According to r2SCAN, Ba₄CrCuF₁₂ (C2/m) (remark: doubtful: two programs disagree under PBEsol) has a max. atomic spin moment m_s of 2.864 μ_B. At the vdW-DF2 level, a neutral vacancy on the P sublattice (V_P) in Ba₂Ca₂PBiO (I4mm) (35-atom cell, chemical potentials of the pure elements) (remark: doubtful: it includes the strain energy of another functional's geometry) shows an energy of formation of 4.0 eV. According to HSE06, a neutral vacancy on the Se sublattice (V_Se) (site 2 of 3) in WSn₃S₅Se₃ (Cm) (24-atom cell, chemical potentials of the pure elements) (remark: doubtful: it includes the strain energy of another functional's geometry) has an energy of formation of -0.9 eV. According to optB88-vdW, a neutral Sb-on-Rh antisite in LaIrRhSb2 (P4/nmm) (30-atom cell, from the pure elements) (remark: doubtful: it includes the strain energy of another functional's geometry) has an energy of formation of 2.0 eV. According to HSE06, In₂Al₂As₂PSb (Cm) has a volume of 26 Å³ per atom. According to r2SCAN+rVV10, the (001) FeSeS surface (P2₁3) (11.0 Å thick film) has an electron affinity (EA) of 4.3 eV. At the PBEsol level, a neutral vacancy on the Cu sublattice (V_Cu) in TaIr₂Cu (P4/mmm) (32-atom cell, chemical potentials of the pure elements) shows an energy of formation of 1.8 eV. At the HSE06 level, the (11-20) surface of BaLaNO (R3m) (7.5 Å film) shows an electron affinity (EA) of 1.0 eV.